First-principles data

zinc-blende AlAs in F-43m, interstitial P / DD-RSH-CAM (remark: the guest may have taken a host atom's site) / dNN(P–Al) at q = +3 2.42 Å